At the r²SCAN+rVV10 level, NaOH (sodium hydroxide) (R3m) shows a total magnetic moment per atom of 0.00 μ_B/atom.
According to DFT-PBE, sodium chromium fluoride (Na₂CrF₄) (P2₁/c) has a total magnetic moment per atom of 0.00 μ_B/atom.